Calculated properties

| formula | space group | case | theory | result |
|---|---|---|---|---|
| hexagonal IrTaGe | #189 | - | DFT-PBEsol | elastic modulus C33 324.7 GPa; elastic modulus C44 97.59 GPa; ν_VRH 0.346; longitudinal sound velocity vl (polycrystalline) 4.793 km s⁻¹; transverse wave speed cT in a polycrystalline solid 2.325 km s⁻¹; Debye temperature ΘD from the average sound velocity 313.1 K |
| TiCoAl | I4mm | -1.5% uniaxial strain along [001] | DFT-r2SCAN | atomic volume 13.4 Å3/atom |